First-principles data

G₀W₀@r2SCAN (with r2SCAN's spin-orbit coupling added) predicts that tetragonal KBa4Sb3O (No. 140) has a calculated direct bandgap E_g,dir (G0W0 with SOC) of 2.05 eV and a calculated direct QP gap minus fundamental QP gap (G_0W_0, SOC included) of 0.06 eV.

G₀W₀@r2SCAN (with r2SCAN's spin-orbit coupling added) predicts that cubic Rb2SiH6 (No. 225) has a calculated direct bandgap E_g,dir (G0W0 with SOC) of 5.27 eV and a calculated direct QP gap minus fundamental QP gap (G_0W_0, SOC included) of 0.42 eV.

G₀W₀@r2SCAN (with r2SCAN's spin-orbit coupling added) gives monoclinic Ba2AlH7 (No. 15) a calculated direct bandgap E_g,dir (G0W0 with SOC) of 5.20 eV and a calculated direct QP gap minus fundamental QP gap (G_0W_0, SOC included) of 0.15 eV.

G₀W₀@r2SCAN (with r2SCAN's spin-orbit coupling added) gives rhombohedral YAc2ScO6 (No. 146) a calculated direct bandgap E_g,dir (G0W0 with SOC) of 6.30 eV and a calculated direct QP gap minus fundamental QP gap (G_0W_0, SOC included) of 0.00 eV.

G₀W₀@r2SCAN (with r2SCAN's spin-orbit coupling added) gives rhombohedral PbPdF6 (No. 148) a calculated direct bandgap E_g,dir (G0W0 with SOC) of 4.60 eV and a calculated direct QP gap minus fundamental QP gap (G_0W_0, SOC included) of 0.36 eV.

G₀W₀@r2SCAN (with r2SCAN's spin-orbit coupling added) gives orthorhombic caesium nitrate (No. 59) a calculated direct bandgap E_g,dir (G0W0 with SOC) of 7.24 eV and a calculated direct QP gap minus fundamental QP gap (G_0W_0, SOC included) of 0.00 eV.

G₀W₀@r2SCAN gives hexagonal Na6MgO4 (No. 186) a calculated direct bandgap E_g,dir (G0W0 with SOC) of 5.07 eV and a calculated direct QP gap minus fundamental QP gap (G_0W_0, SOC included) of 0.04 eV.

G₀W₀@r2SCAN (with r2SCAN's spin-orbit coupling added) gives cubic cadmium peroxide (No. 205) a calculated direct bandgap E_g,dir (G0W0 with SOC) of 3.65 eV and a calculated direct QP gap minus fundamental QP gap (G_0W_0, SOC included) of 0.04 eV.

G₀W₀@r2SCAN (with r2SCAN's spin-orbit coupling added) gives trigonal lead(II) metavanadate (No. 147) a calculated direct bandgap E_g,dir (G0W0 with SOC) of 3.33 eV and a calculated direct QP gap minus fundamental QP gap (G_0W_0, SOC included) of 0.47 eV.

G₀W₀@r2SCAN (with r2SCAN's spin-orbit coupling added) gives tetragonal Cs3AuI2 (No. 139) a calculated direct bandgap E_g,dir (G0W0 with SOC) of 5.06 eV and a calculated direct QP gap minus fundamental QP gap (G_0W_0, SOC included) of 0.00 eV.

G₀W₀@r2SCAN (with r2SCAN's spin-orbit coupling added) gives Mg2ScSbO6 (R3) a calculated direct bandgap E_g,dir (G0W0 with SOC) of 6.39 eV and a calculated direct QP gap minus fundamental QP gap (G_0W_0, SOC included) of 0.03 eV.

G₀W₀@r2SCAN (with r2SCAN's spin-orbit coupling added) gives tetragonal KIBr2Cl2 (No. 108) a calculated direct bandgap E_g,dir (G0W0 with SOC) of 3.94 eV and a calculated direct QP gap minus fundamental QP gap (G_0W_0, SOC included) of 0.01 eV.